Calculated properties

monoclinic NaOH (P21/m), (010) surface, 5.1 Å film / r2SCAN+D3(BJ) / calculated smallest direct gap 3.096 eV